DFT results

[GGA-PBEsol] Cu at the Σ17 (530)[001] symmetric tilt boundary in bcc Mo, A = 0.87 nm² per solute (remark: the same calculation in r2SCAN missed its lab check): E_seg at the most favorable segregation site, relative to a substitutional site in bulk Mo (negative if bound) = -0.80 eV